First-principles data

compound	system	method	remark	E$_{a}$ for desorption of the gaseous product (Arrhenius, 250 °C) [eV]	log10(k$_{des}$/s⁻¹) of the gaseous product at 250 °C
amorphous SiO$_{2}$ surface with an OH density of 4.1 nm⁻²	reaction [C4H9O3P]H* + Hf(MeCp)2Me(OMe) → [C4H9O3P]Hf(MeCp)2(OMe)* + CH4 (Hf(MeCp)2Me(OMe) = methoxo(methyl)bis(methylcyclopentadienyl)hafnium) at a full inhibitor layer of butylphosphonic acid (bound by BuPO3H2 + OH* → PC4H10O3* + H2O; 3.4 per nm²), 1.45 nm² supercell, gas pressure 10 Pa	transition-state theory on optB88-vdW//r2SCAN+rVV10	not checked against measurements; a spectator ligand has slipped on or left its metal; one patch of a glass that a learned potential made; the separated products may be too high; the slab has a lower form; with estimated vibrations	0.97	5.3
NH$_{2}$/NH-terminated amorphous Si$_{3}$N$_{4}$ (4.3 NH$_{2}$/nm², 4.3 NH/nm²)	reaction N-H* + Si(nPr)(OMe)3 → N-Si(nPr)(OMe)2* + MeOH (Si(nPr)(OMe)3 = trimethoxy(propyl)silane), 1.16 nm² supercell, gas pressure 10 Pa	transition-state theory on rev-vdW-DF2//r2SCAN+rVV10	not checked against measurements; its edge-sharing tetrahedra may be unusually reactive; one patch of a glass that a learned potential made; the slab has a lower form	0.37	11.9